Simulation summary

## Ni3Sc (P6_3/mmc)
r2SCAN results
energy width ΔE of the hyperbolic window: 0.00 eV
mean imaginary part of the interband dielectric function from 800 to 2500 nm: 38

## GaNiTb (Pnma)
r2SCAN results
energy width ΔE of the hyperbolic window: 0.00 eV
mean imaginary part of the interband dielectric function from 800 to 2500 nm: 43

## MgCa3 (P4/mmm)
r2SCAN results
energy width ΔE of the hyperbolic window: 0.00 eV
mean imaginary part of the interband dielectric function from 800 to 2500 nm: 18

## In2Hg2Sr (I4/mmm)
r2SCAN results
energy width ΔE of the hyperbolic window: 0.00 eV
mean imaginary part of the interband dielectric function from 800 to 2500 nm: 23

## AlIn2Au4Ca (R-3m)
r2SCAN results
energy width ΔE of the hyperbolic window: 0.00 eV
mean imaginary part of the interband dielectric function from 800 to 2500 nm: 45

## YScS2 (R3m)
r2SCAN results
energy width ΔE of the hyperbolic window: 0.00 eV
mean imaginary part of the interband dielectric function from 800 to 2500 nm: 38

## SrLa2In6 (P6/mmm)
r2SCAN results
energy width ΔE of the hyperbolic window: 0.00 eV
mean imaginary part of the interband dielectric function from 800 to 2500 nm: 29

## MgRhSn (P-62m)
r2SCAN results
energy width ΔE of the hyperbolic window: 0.00 eV
mean imaginary part of the interband dielectric function from 800 to 2500 nm: 35

## LaNi3Zn9 (C2/m)
r2SCAN results
energy width ΔE of the hyperbolic window: 0.00 eV
mean imaginary part of the interband dielectric function from 800 to 2500 nm: 49

## In2Au2Ba (C2/m)
r2SCAN results
energy width ΔE of the hyperbolic window: 0.00 eV
mean imaginary part of the interband dielectric function from 800 to 2500 nm: 34

## NbTa14Zr (Cmmm)
r2SCAN results
energy width ΔE of the hyperbolic window: 0.00 eV
mean imaginary part of the interband dielectric function from 800 to 2500 nm: 15

## Ag6MgY5 (Immm)
r2SCAN results
energy width ΔE of the hyperbolic window: 0.00 eV
mean imaginary part of the interband dielectric function from 800 to 2500 nm: 30

## La2ScPt4Al3 (P-4m2)
r2SCAN results
energy width ΔE of the hyperbolic window: 0.00 eV
mean imaginary part of the interband dielectric function from 800 to 2500 nm: 36

## Bi4InSr2 (I4/mmm)
r²SCAN+rVV10 results
energy width ΔE of the hyperbolic window: 0.07 eV
mean imaginary part of the interband dielectric function from 800 to 2500 nm: 31

## Co6VSi (P4/mmm)
r2SCAN results
energy width ΔE of the hyperbolic window: 0.00 eV
mean imaginary part of the interband dielectric function from 800 to 2500 nm: 47

## NiLa2CaSr (P4/mmm)
r2SCAN results
energy width ΔE of the hyperbolic window: 0.00 eV
mean imaginary part of the interband dielectric function from 800 to 2500 nm: 31